First-principles data

Task: estimate the r²SCAN+rVV10 result for the reaction [C2H3O2]* + WCl5 → Cl* + [C2H3O2]WCl4 at a full inhibitor layer of acetic acid (bound by AcOH + OH* → C2H3O2* + H2O; 3.4 per nm²) on amorphous SiO2 with 4.1 OH per nm² (1.45 nm² cell) (remark: not checked against measurements; an unconfirmed saddle; one patch of a glass that a learned potential made; the slab has a lower form).
Answer: transition-state energy referenced to the reactants at infinite separation 0.46 eV and transition-state energy relative to the adsorbed state 1.76 eV